Computed values

Calculations on SnGe14Si (space group P3m1) with DFT-PBEsol yield a shear modulus (Hill average) of 42.69 GPa, a Young's modulus (Hill average) of 105.1 GPa, an elastic constant C11 of 124.9 GPa, an elastic constant C12 of 39.13 GPa and an elastic constant C13 of 29.34 GPa. With BEEF-vdW, we obtain for Pt substituting for Rh (site 1 of 3) in Ru4Rh3Co5 (space group P3m1) (16.7% Pt) (remark: doubtful) a density of states within about 0.4 eV of the Fermi level of 1.189 states/eV per atom, a spin polarisation near the Fermi level of -8.08 %, a net spin moment of the cell of 14.58 μB and a largest spin moment on one atom of 1.838 μB. With r2SCAN+SOC, we obtain for a Cu2I3(010) slab (space group Cc, monoclinic) (thickness t = 18.4 Å) (remark: doubtful: it includes the strain energy of another functional's geometry) a surface energy of 0.15 J/m2. With DFT-r2SCAN, we obtain for a Fe2Ni5(100) slab (space group C2/m, monoclinic) (thickness t = 5.0 Å) a work function of 4.61 eV. With DFT-HSE06, we obtain for a neutral Mg-on-Rh antisite defect (14-fold site) in MgZr3Rh4 (space group R-3m, rhombohedral) (32 atoms per supercell, pure elements as reference) (remark: doubtful: it includes the strain energy of another functional's geometry) a formation energy of 2.02 eV. With DFT-PBEsol, we obtain for a neutral Sc-site vacancy (next to 2 P, 1 S and 3 Sb) in Sc4Sb2PS (space group P2/m, monoclinic) (32 atoms per supercell, pure elements as reference) a formation energy of 3.42 eV. With MACE-MPA-0 (machine-learned potential), we obtain for the (001) surface of Au6Cu5 (space group Immm) (11.8 Å film) a surface energy of 0.93 J/m2. Calculations on Ca2RhAl (space group R3m, rhombohedral) with MVS (remark: doubtful) yield a mean Fermi velocity of 4.772 10⁵ m/s.